Computed values

gas-phase silylation reaction Ga(CH3)3 + Si2H6 → Ga(SiH3)(CH3)2 + SiH3CH3
functional: ωB97X-D3(BJ)
length of the reacting Ga–C bond in the first reactant: 1.97 Å
Ga–C Mayer bond order in the first reactant (reacting bond): 1.03
Ga partial charge in the first reactant (Hirshfeld scheme): 0.52 e
d(Si–Si) of the reacting bond in the second reactant: 2.33 Å
MBO of the reacting Si–Si bond in reactant 2: 0.95
reaction-site Si charge in the second reactant from Hirshfeld population analysis: 0.2 e

gaseous GaMeI, name: iodo(methyl)gallium
functional: ωB97X-D3(BJ)
r(Ga-C): 1.993 Å
r(Ga-I): 2.505 Å
∠C–Ga–I: 116 deg

gaseous GaMe2(NSi2H6)⁺, doublet, cation of: (disilylamido)dimethylgallium
functional: ωB97X-D3(BJ)
gallium–carbon distance (centre to ligand): 1.935 Å
r(Ga-N): 2.002 Å
angle subtended at Ga by two C atoms: 146 deg
∠C–Ga–N: 107 deg

gaseous GaMe(OMe)⁺, singlet, cation of: methoxo(methyl)gallium
functional: ωB97X-D3(BJ)
gallium–carbon distance (centre to ligand): 1.903 Å
r(Ga-O): 1.684 Å
∠C–Ga–O: 172 deg

gas-phase protonolysis TS for Ga(C2H5)3 + N2H4 → Ga(NH2NH)(C2H5)2 + C2H6, on the singlet potential energy surface
functional: ωB97X-D3(BJ)
distance between the Ga and C atoms of the bond being broken: 2.26 Å
Ga–C Mayer BO (bond being broken): 0.51
distance between the H and N atoms of the bond being broken: 1.33 Å
H–N Mayer BO (bond being broken): 0.40
r_Ga–N (forming bond): 2.01 Å
Mayer bond order of the developing gallium–nitrogen bond: 0.66

gaseous GaMe(OtBu)⁺, singlet, cation of: (tert-butoxo)(methyl)gallium
functional: ωB97X-D3(BJ)
gallium–carbon distance (centre to ligand): 1.904 Å
r(Ga-O): 1.705 Å
∠C–Ga–O: 173 deg

gaseous GaCp, name: (cyclopentadienyl)gallium
functional: ωB97X-D3(BJ)
gallium–carbon distance (centre to ligand): 2.410 Å

the gas-phase ligand exchange Ga(CH3)3 + Zn(C2H5)2 → Ga(C2H5)(CH3)2 + Zn(C2H5)(CH3)
functional: ωB97X-D3(BJ)
length of the newly formed Ga–C bond in the first product: 1.98 Å
Mayer bond order (MBO) of the newly formed Ga–C bond in the first product: 0.99
net atomic charge of Ga in the first product by Hirshfeld partitioning: 0.51 e
new Zn–C bond length in the second product: 1.94 Å
BO_Mayer(Zn–C) of the new bond in product 2: 1.01
Hirshfeld partial charge q(Zn) in the second product: 0.48 e